Na3PSe4 (#31) was studied in PET-MAD-S 1.6 (machine-learned potential), where its bulk modulus B0 equals 22 GPa. Within SG4, La2AsBi (#227) (remark: doubtful: it includes the strain energy of another functional's geometry) is found to have an energy difference ΔE with respect to the R-3m ordered configuration of 0.479 meV per atom.